Formula & System & Method & Remark & ¹⁷O C_Q [MHz] \\
\hline
amorphous In-Ga-Zn oxide (In:Ga:Zn = 3:2:1) & O atom (bonded to 1 In, 1 Ga and 1 Zn at 1.82 to 2.06 Å), defect-free, quenched sample 7 & r2SCAN with semicore states & such values missed their lab check; a learned potential made the glass & 3.75 \\